{"compound": "Co_W at the coincidence interface of tetragonal WSi2(110) with 3C-SiC(111) terminated by Si", "system": "1 solute per 0.71 nm², 4:9 surface unit cell match, twist angle 0.2°, SiC strain -1.7% and -2.5%", "method": "r²SCAN", "remark": "not checked against measurements; an idealized interface, with no sites tried inside the SiC", "free-surface segregation energy (substitutional, bulk WSi2 reference, solute on the WSi2 fracture face, negative = binding) [eV]": -2.64}